DFT results

With GGA-PBEsol, we obtain for CsAcTeSe (R3m) a minimum optical phonon frequency ω_min at the Γ point (imaginary modes negative) of 46.80 cm-1, a one-third of the trace of the high-frequency dielectric tensor of 5.542, a long-wavelength index of refraction (isotropic average) of 2.354 and a birefringence (ne − no) of -0.220.

Calculations on Zn2Pt2Ba (I4/mmm, No. 139) (+3.38% [100]/[001] shear strain) with PET-OMAD-S (machine-learned potential) (remark: without LO-TO splitting) yield a highest optical phonon frequency at Γ of 179 cm-1.

With r2SCAN+SOC, we obtain for Pt5In (P-62m) a density of states within about 0.2 eV of the Fermi energy of 0.894 states/eV per atom.

Calculations on Pb2PtRhTi2 (P-6m2, No. 187) (same cell size and shape as Ti2RhPtAl2) with rev-vdW-DF2 yield a density of states within about 0.2 eV of the Fermi energy of 0.660 states/eV per atom.

With HSE06+BSE, we obtain for SrZrSi2O7 (C2) (+2% biaxial strain in the (001) plane) a binding energy Eb of the lowest-energy direct exciton of 1.310 eV, an E_opt (first bright exciton) of 5.129 eV and a n at 589 nm including e–h interaction of 1.897.

With PET-MAD-S 1.6 (machine-learned potential), we obtain for PbCdSSe (P-6m2, No. 187) (remark: without LO-TO splitting) a highest optical phonon frequency at Γ of 243 cm-1.

With r²SCAN, we obtain for V4WRu (Cmmm) (-3% biaxial strain in the (001) plane, other dimensions held) an avg. NN distance rNN of 2.517 Å, a minimum distance from W to its nearest neighbors of 2.536 Å and a maximum first-shell W–neighbour separation r_max of 2.584 Å.

Calculations on Mg3BN3 (P4/mmm) (-1.6% biaxial strain in the (001) plane) with r²SCAN yield a ΔE vs. the undeformed cell of 5.624 meV atom⁻¹ and a mean in-plane stress (negative in compression) of -5.221 GPa.

Calculations on Au4V (Fmmm, No. 69) with GGA-PBEsol yield a cell volume per atom of 16.2 Å^3/atom.

Calculations on NaLuP2O6 (R3) with SevenNet-l3i5 (machine-learned potential) (remark: doubtful: it relaxed to a cell whose proportions differ from the given one's by over 8%; without LO-TO splitting) yield a highest optical phonon frequency at Γ of 1193 cm-1.

With r²SCAN, we obtain for AlInPAs (P-4m2, No. 115) (same cell size and shape as InAlPSb) a theoretical smallest valence-to-conduction band gap at the same k-point of 0.788 eV.

Calculations on Au3Rb2CsAs2 (R-3m, No. 166) with r²SCAN (remark: doubtful) yield an electron effective mass m* of 0.34 m_0.